DFT results

| formula | space group | functional | average volume per atom [Å³/atom] |
|---|---|---|---|
| Ca2Ag3Ga4Al | P-4m2 | r2SCAN meta-GGA | 20 |
| Ta6NbIr | Cmmm | r2SCAN meta-GGA | 17 |
| Au2SnSb | R-3m | r2SCAN meta-GGA | 23 |
| RbLiAg2Te2 | C2/m | r2SCAN+rVV10 | 28 |
| Pd2Pt3Cu3 | C2/m | r2SCAN meta-GGA | 14 |
| TaFe6Al5 | P2/m | r2SCAN meta-GGA | 13 |
| CaSe2 | C2/c | r2SCAN+rVV10 | 25 |
| Rb2NaZnF6 | Fm-3m | r2SCAN meta-GGA | 15 |